First-principles data

tetragonal CuHfSi2 (space group P4/nmm), -1.2% biaxial strain in the (001) plane | r2SCAN | density of states within about 0.2 eV of the Fermi level: 0.350 states/eV per atom | energy relative to the unstrained cell: 3.340 meV/atom | mean in-plane stress, positive in tension: -3.184 GPa
tetragonal In6Ir (space group P4/mmm), -1% biaxial strain in the (001) plane | r²SCAN+D3(BJ) | density of states within about 0.2 eV of the Fermi level: 0.459 states/eV per atom | energy relative to the unstrained cell: 1.118 meV/atom | mean in-plane stress, positive in tension: -0.815 GPa
Ru2AlSi2 (space group P-3m1) | r2SCAN | density of states within about 0.2 eV of the Fermi level: 0.563 states/eV per atom
hexagonal GePtTi (space group P6_3/mmc) | r²SCAN+D3(BJ)+SOC (remark: doubtful) | density of states within about 0.2 eV of the Fermi level: 0.643 states/eV per atom